Relaxed structures from a DFT study of Li on Ga's site next to N on O's site in Ga2O3 (C2/m); on the O site with 3 Ga at a mean 1.91 Å and the Ga site with 6 O at a mean 2.00 Å

They can include metastable forms, forms that only their symmetry keeps from distorting, and reference structures, such as a clean host or a free molecule. Many lattices were held, and may come from another functional. Learned potentials proposed many of the starting structures, and made any amorphous part.

A supercell with the defect (67 Ga, 1 Li, 1 N and 101 O atoms, net moment 1 μB), relaxed in HSE06:
170
Lattice="-3.3507 -4.5598 -11.2842 -1.3888 -12.1593 5.641 -10.8679 6.0797 -5.6454" pbc="T T T"
Ga -13.552 -1.524 -15.259
Ga -13.519 1.515 -15.268
O -13.068 -4.555 -13.495
O -13.062 -1.517 -13.497
O -13.057 1.511 -13.498
Ga -10.177 -3.037 -12.945
Ga -10.157 0.014 -12.944
O -9.183 -4.553 -12.665
O -9.195 -1.521 -12.643
Ga -13.394 -6.078 -12.339
Ga -13.39 -3.027 -12.334
Ga -13.414 0.002 -12.337
O -11.509 -6.085 -11.657
O -5.383 -4.547 -11.652
O -11.522 -3.045 -11.656
O -11.506 -0.001 -11.648
O -13.572 -7.591 -10.946
O -7.436 -6.074 -10.943
O -13.585 -4.569 -10.944
O -7.442 -3.041 -10.91
O -13.568 -1.513 -10.919
Ga -11.667 -4.578 -10.254
Ga -11.704 -10.646 -10.242
Ga -11.673 -7.608 -10.231
Ga -5.563 -6.012 -10.234
Ga -5.531 -3.013 -10.242
Ga -11.683 -1.521 -10.242
Ga -11.681 1.51 -10.246
O -9.739 -7.612 -9.889
O -3.647 -6.077 -9.924
O -9.767 -4.573 -9.933
O -9.783 -1.537 -9.895
O -9.779 1.508 -9.916
Ga -8.781 -9.136 -9.763
Ga -8.739 -6.074 -9.572
Ga -8.782 -3.058 -9.608
Ga -8.805 -0.013 -9.6
O -12.025 -12.162 -9.074
O -12.039 -9.133 -9.096
O -5.886 -7.541 -9.1
O -12.031 -6.084 -9.098
O -5.866 -4.509 -9.085
O -12.038 -3.054 -9.107
O -12.028 -0.007 -9.06
O -12.014 3.037 -9.099
O -5.882 -1.522 -9.048
O -6.517 -10.119 -8.576
N -7.754 -9.695 -8.215
O -8.178 -6.005 -7.881
O -8.322 -12.227 -7.808
O -8.352 -3.026 -7.832
O -8.366 -0.005 -7.824
Ga -11.524 -3.081 -7.362
Ga -11.541 -9.102 -7.316
Ga -5.494 -7.558 -7.288
Ga -11.522 -6.136 -7.319
Ga -5.445 -4.541 -7.303
Ga -5.425 -1.518 -7.272
Ga -11.574 -0.003 -7.288
Ga -11.538 3.055 -7.342
O -4.471 -12.127 -7.099
O -10.521 -10.628 -7.074
O -10.555 -7.629 -7.076
Ga -5.399 -10.587 -7.037
O -4.429 -9.073 -7.02
O -4.453 -6.062 -7.03
O -10.568 -4.588 -7.031
O -4.431 -3.033 -7.007
O -10.62 -1.532 -6.974
O -10.608 1.518 -6.972
O -10.578 4.575 -7.018
Ga -8.674 -13.713 -6.654
Ga -8.641 -4.621 -6.711
Ga -2.522 -3.05 -6.697
Ga -8.679 -1.533 -6.668
Ga -8.677 1.524 -6.684
Ga -8.645 -10.694 -6.584
Li -8.704 -7.418 -6.539
O -6.767 -13.687 -5.992
O -12.896 -9.142 -6.017
O -12.893 -6.089 -6.012
O -6.751 -4.508 -5.992
O -6.778 -1.497 -5.995
O -6.791 1.523 -5.986
O -6.757 -10.698 -5.855
O -6.715 -7.631 -5.931
O -8.81 -9.245 -5.28
O -2.698 -4.57 -5.284
O -8.846 -2.982 -5.262
O -2.685 -1.523 -5.288
O -8.856 0.009 -5.263
O -8.86 3.024 -5.269
O -8.835 -12.203 -5.235
O -8.807 -5.94 -5.224
Ga -6.982 -9.086 -4.577
Ga -13.036 -7.615 -4.621
Ga -6.965 -6.099 -4.628
Ga -6.946 -3.043 -4.594
Ga -6.945 -0.002 -4.585
Ga -6.959 3.037 -4.584
Ga -6.943 -12.155 -4.506
O -5.01 -15.198 -4.279
O -5.009 -12.169 -4.277
O -11.133 -7.596 -4.277
O -11.184 -4.545 -4.271
O -5.019 -3.028 -4.262
O -5.025 0.009 -4.276
O -5.024 -9.135 -4.232
O -5.036 -6.081 -4.246
O -11.231 -1.496 -4.225
O -11.239 1.501 -4.207
Ga -4.022 -13.686 -3.983
Ga -4.029 -10.649 -3.968
Ga -10.147 -9.131 -4.021
Ga -4.055 -7.601 -3.983
Ga -10.151 -6.059 -3.999
Ga -4.05 -4.561 -3.998
Ga -10.185 -3.032 -3.989
Ga -4.031 -1.51 -4.003
Ga -10.184 0.004 -3.976
O -7.284 -10.634 -3.371
O -7.323 -7.592 -3.404
O -7.255 -4.549 -3.435
O -7.274 -1.515 -3.43
O -7.289 1.518 -3.43
O -3.567 -13.689 -2.212
O -3.581 -10.661 -2.201
O -9.757 -9.127 -2.214
O -3.585 -7.599 -2.186
O -9.732 -6.064 -2.207
O -3.554 -4.568 -2.227
O -9.73 -3.025 -2.218
O -3.575 -1.504 -2.229
O -3.574 1.51 -2.2
Ga -6.833 -4.553 -1.675
Ga -6.812 -1.516 -1.662
Ga -6.82 -10.638 -1.617
Ga -6.839 -7.591 -1.649
O -5.821 -12.157 -1.356
O -5.843 -6.074 -1.352
O -11.983 -4.531 -1.398
O -5.831 -3.04 -1.364
O -5.839 -9.105 -1.336
Ga -3.949 -9.153 -1.081
Ga -10.061 -7.595 -1.07
Ga -3.942 -6.071 -1.066
Ga -10.065 -4.551 -1.057
Ga -3.922 -3.013 -1.108
Ga -3.909 -12.184 -1.048
Ga -3.928 -0.003 -1.043
O -2.037 -9.165 -0.438
O -8.188 -7.611 -0.363
O -8.164 -4.55 -0.37
O -2.025 -3.008 -0.409
O -2.029 -6.084 -0.246
O -4.057 -4.539 0.277
O -4.085 -10.63 0.365
O -4.058 -7.553 0.424
O -10.227 -6.079 0.351
Ga -2.16 -7.768 0.845
Ga -2.207 -4.403 0.945
Ga -2.206 -10.697 1.045
O -6.434 -6.098 1.347
O -6.422 -9.121 1.377
Ga -5.428 -10.636 1.67
Ga -5.439 -7.61 1.707
O -2.548 -12.183 2.205
O -2.551 -9.108 2.164
Ga -2.084 -12.145 3.976
Ga -2.123 -9.102 3.955
